formula; symmetry; case; theory; atomic shift from the bulk-truncated position perpendicular to the vicinal plane (positive toward the vacuum) [angstrom]; average bond length change relative to bulk [%]; centroid of the occupied d-projected DOS with respect to E_F [eV]; atomic magnetic moment [μ_B]
Ni; Fm-3m; step along [010] on the (100) surface, unreconstructed, one layer high, from the vicinal (701) surface with terraces 12.1 Å wide, for the Ni atom with 9 neighbours within 2.94 Å; DFT (PBEsol); 0.02; -0.5; -1.81; 0.71